unsupported 6-cation-layer ZrO₂ (001) slab cleaved from the antipolar Pbca phase, 2 O removed from each face of the 53 Å² slab cell with 2 F added for each one, indexed using cell edges of 10.1, 5.3 and 5.1 Å; r2SCAN on r2SCAN+rVV10 geometries (remark: not checked against measurements; the bare film is only metastable); energy of the exchange reaction between the bare film and HF, evolving H₂O, per O replaced by 2 F (negative if exothermic) -3.072 eV
substrate-free Hf₀.₅Zr₀.₅O₂ film with a thickness of 8 cation layers, cut parallel to the (101) plane of the polar Pca21 crystal, P ∥ c, alternating Hf/Zr planes, 3 NH₃(ads)/37 Å² on each face; LDA on r2SCAN+rVV10 geometries (remark: not checked against measurements; includes the effect of the field from its faces' net charge; the bare film is only metastable; it may have no barrier to the lower form; only metastable); reaction energy per NH₃ taken up by the bare film (negative if exothermic) -1.361 eV